Crystal, Space group, Case, measured, Functional, Result
CaF6LuNa, #143, -, -, PET-MAD-S 1.6 (machine-learned potential), second-order elastic constant C44 53.85 GPa; Poisson's ratio ν_H in the Hill approximation 0.264; polycrystalline P-wave velocity 5.241 km s⁻¹; aggregate shear-wave velocity V_S 2.970 km s⁻¹; Debye temperature Θ_D from the average sound velocity 432.0 K
alpha-PbO2-type O2Sn, -, "ε_[001] = +1.2%, uniaxial", "unstrained O2Sn (rutile, P42/mnm): refractive index = 2 (approximate)", LAK, strong-absorption edge at α = 10 × 10⁴ cm⁻¹ 4.477 eV; reflectivity R(λ = 589 nm) 10.77 %; optical constant n at 589 nm 1.977; absorption index k at 589 nm 0.000; optical constant n at 193 nm 2.170; absorption index k at 193 nm 0.449
Co5Cu, #187, -, -, DFT (PBEsol), volume 11 Å3/atom
CuAuAgSn2, P3m1, -, -, HSE06 hybrid DFT, volume 21 Å3/atom
La2Co4InGa3, P-4m2, +1% uniaxial strain along [001], -, MACE-MPA-0 (machine-learned potential), volume 18 Å3/atom
PbZnSTe, I-4m2, -, -, SevenNet-l3i5 (machine-learned potential), E_form -0.3 eV/atom
AuKS2, #63, lattice parameters set to RbAuS2 values, -, DFT-LDA, calculated band gap 0.8 eV
Al5Cu4Ru, #123, -, -, r2SCAN meta-GGA, E_form -0.4 eV/atom
Au2Cd2ScY, #123, -, -, AM05, "near-Fermi-level density of states (DOS, window half-width ≈ 0.2 eV) 0.482 states/eV per atom"
InAlS2, Pnma, -, -, rev-vdW-DF2, hole conductivity effective mass (directional harmonic mean) 0.514 m₀; relative energy E_rel (reference: I4/mcm structure) 93.60 meV/atom
LaCo2SiN, Cmcm, -, -, r2SCAN meta-GGA, reflectivity R(λ = 589 nm) 53.83 %; optical constant n at 589 nm 2.645; absorption index k at 589 nm 3.103; optical constant n at 193 nm 1.909; absorption index k at 193 nm 1.734
Cd3SeTe3Zn, #156, -, -, GW (G0W0 from HSE06), calculated band gap 1.7 eV
Sc3AlN4, P2/m, -, -, PET-OMAD-S (machine-learned potential), E_form -1.8 eV/atom
Pd3Si4Y2Zn, #115, -1% biaxial strain parallel to (001), -, DFT (PBEsol), volume 17 Å3/atom
Al2MnV, #123, +1.5% biaxial strain parallel to (001), -, SevenNet-0 (machine-learned potential), volume 14 Å3/atom
Al5W, #155, -2% biaxial strain parallel to (10-10), -, EAM (force field), energy relative to the unstrained structure 5.397 meV/atom; average of the two in-plane principal stresses (tension taken as positive) -2.430 GPa